Computed values

| Formula | Symmetry | Theory | CIELAB lightness L* | CIELAB a* | b* | Chroma (C*$_{ab}$) |
|---|---|---|---|---|---|---|
| AlAgLi | P3m1 | DFT (r2SCAN) | 78 | 3 | -7 | 7 |
| InCu$_{3}$Sr$_{2}$Ge$_{4}$ | P$\bar{4}$m2 | DFT (r2SCAN) | 73 | 1 | -2 | 2 |
| Sc$_{6}$BiSe$_{3}$S$_{2}$ | C2/m | DFT (r2SCAN) | 62 | 5 | 1 | 5 |
| Rh$_{4}$Mg$_{4}$Ca$_{3}$ | Immm | DFT (r2SCAN) | 78 | 2 | 0.00 | 2 |
| Zr2Ru5AlSi2 | P4/mbm | DFT (r2SCAN) | 76 | 3 | 0.00 | 3 |
| Sc4NiAu3 | P4/mmm | DFT (r2SCAN) | 64 | 8 | 4 | 9 |
| Al$_{2}$Pd$_{5}$ScY$_{2}$ | P4/mbm | DFT (r2SCAN) | 74 | 4 | 20 | 20 |
| Li2MgPd4Al | R-3m | DFT (r2SCAN) | 84 | 0.00 | 5 | 5 |
| Ti$_{10}$Si$_{3}$As$_{3}$ | P$\bar{6}$2m | DFT (r2SCAN) | 77 | -4 | 5 | 6 |
| InCu$_{2}$Sc$_{3}$ | P4/mmm | DFT (r2SCAN) | 73 | 0.00 | 5 | 5 |
| Y2FeCo3 | P63/mmc | DFT (r2SCAN) | 79 | 3 | 2 | 3 |
| InPt$_{6}$Pd$_{2}$ | C2/m | DFT (r2SCAN) | 87 | 0.00 | 4 | 4 |
| InAu$_{6}$La$_{2}$ | P$\bar{3}$m1 | DFT (r2SCAN) | 82 | -3 | 7 | 8 |
| SnRu$_{6}$Nb$_{5}$ | Immm | DFT (r2SCAN) | 81 | 0.00 | -1 | 1 |
| Sn$_{4}$Ag$_{3}$CaSr$_{2}$ | P$\bar{4}$m2 | DFT (r2SCAN) | 77 | 2 | 5 | 5 |
| AuCu$_{2}$Sc | Pmmn | DFT (r2SCAN) | 74 | 1 | 0.00 | 1 |
| Ni$_{5}$ZrSi$_{2}$ | Immm | DFT (r2SCAN) | 80 | 1 | 11 | 11 |
| Sn$_{2}$Mg$_{2}$Ba | P4/nmm | DFT (r2SCAN) | 77 | -1 | 0.00 | 1 |
| Al$_{4}$Ag$_{3}$MgBa$_{2}$ | P$\bar{4}$m2 | DFT (r2SCAN) | 82 | -2 | 12 | 13 |
| Al$_{2}$IrHf | Cmcm | DFT (r2SCAN) | 78 | -1 | 6 | 6 |
| RuScLaGe$_{2}$ | I$\bar{4}$m2 | DFT (r2SCAN) | 76 | 0.00 | 4 | 4 |
| Pd5In2Al | Pbam | DFT (r2SCAN) | 80 | 3 | 7 | 7 |
| HfRuSi2 | Immm | DFT (r2SCAN) | 72 | 1 | 3 | 4 |
| CoTbC$_{2}$ | Amm2 | DFT (r2SCAN) | 65 | 2 | -7 | 7 |